Within r²SCAN, an O atom (bonded to 4 Ga; 2.92 Å from the defect) at interstitial H (charge -1; as H on metal; nearest metals Ga at 1.5 Å, Ga at 2.9 Å, Ga at 2.9 Å, Ga at 3.0 Å and Ga at 3.0 Å) in a-Ga2O3 (remark: such values missed their lab check; a learned potential made the glass; usually not the lowest form at this charge; includes a lasting rearrangement of the glass) is found to have a quadrupole coupling C_Q of ¹⁷O of 3.13 MHz and a field-gradient asymmetry η of 0.85.